DFT results

compound; space group; case; method; result
orthorhombic CaLaRhCo; Amm2, orthorhombic; -; DFT (PBEsol); lowest optical-branch frequency at the BZ center (negative for an imaginary mode) 63.10 1/cm
trigonal YHf2N3; P-3m1, trigonal; -; SCAN+rVV10; average DOS within approximately ±0.2 eV of the Fermi level 0.234 states/eV per atom
cubic Nb3Fe; Fm-3m, cubic; lattice parameters set to Nb3Ru values; HISS; magnetic moment per atom 0.4 Bohr magnetons per atom
Mg2Zn5S7; R3m; -; hybrid DFT (HSE06); computed band-gap energy 3.5 eV
Sc3Si; Pm-3m; on the lattice of Sc3Ga; DFT (PBEsol); "average DOS within approximately ±0.2 eV of the Fermi level 1.670 states/eV per atom; Fermi-surface average of vF 2.177 10⁵ m/s; polarization-averaged intraband plasma energy 3.969 eV; ρ × λ (directional average) 9.150 10⁻¹⁶ Ω m²"
trigonal CdHgBe2Te4; P3m1, trigonal; -; PET-OMat-S (machine-learned potential); "Hill shear modulus 18.35 GPa; VRH Young's modulus 47.98 GPa; elastic stiffness coefficient c11 60.60 GPa; elastic stiffness coefficient c12 27.59 GPa; elastic stiffness coefficient c13 26.27 GPa; elastic stiffness coefficient c33 99.78 GPa"
rhombohedral CdSnS3; R-3, rhombohedral; -; rVV10; incompressibility 61 GPa
Sc2RuAgC; P4/mmm; -; SevenNet-0 (machine-learned potential); incompressibility 128 GPa
hexagonal NbMoS2Se2; P-6m2, hexagonal; -; RPA@r2SCAN; formation energy per atom -1.0 eV per atom
monoclinic P2Se3 (diphosphorus triselenide); P21/m, monoclinic; -; DFT (PBEsol); "Hill shear modulus 19.22 GPa; VRH Young's modulus 45.50 GPa; Voigt-Reuss-Hill Poisson ratio ν_VRH 0.183; polycrystalline longitudinal sound velocity 3.285 km s⁻¹; transverse acoustic velocity vT in polycrystalline form 2.046 km s⁻¹; θD from the mean sound velocity 241.0 K"
orthorhombic CaNiSe2; Cmcm, orthorhombic; -; HSEsol; V/N 22 Å³/atom
tetragonal Cu8Co; I4/mmm, tetragonal; -; optPBE-vdW; magnetic moment per atom 0.1 Bohr magnetons per atom